r2SCAN predicts that TiSb [P63/mmc] has a net magnetic moment μ of 0.00 μB per atom.
PBEsol gives Na4Pd2O [C2/c] a net magnetic moment μ of 0.00 μB per atom.
r2SCAN gives Zn₂Pt₃O₈ [No. 12] a net magnetic moment μ of 0.00 μB per atom.
r2SCAN gives CsSbO₃ [No. 227] a net magnetic moment μ of 0.00 μB per atom.